Calculated properties

[r2SCAN] Cr2GaV4 (space group R-3m, No. 166): N_3d(E_F) of V in states/(eV·V atom) = 1.34, N_3d(E_F) of Cr in states/(eV·Cr atom) = 0.79, N_4s(E_F) of Ga in states/(eV·Ga atom) = 0.090, N_4p(E_F) of Ga in states/(eV·Ga atom) = 0.43
[r2SCAN] B2Mo2Ru5Si (space group P4/mbm, No. 127): imaginary dielectric function ε_2 (interband only) at 3 eV = 24, imaginary dielectric function ε_2 (interband only) at 5 eV = 13
[r2SCAN+rVV10] CrHf3S8 (space group R-3m): average atomic basin volume of chromium from Bader analysis = 9.7 Å^3, average atomic basin volume of hafnium from Bader analysis = 11.9 Å^3, average atomic basin volume of sulfur from Bader analysis = 26.7 Å^3
[r2SCAN] BiFeSe (space group Pbca, No. 61): B_0 = 59 GPa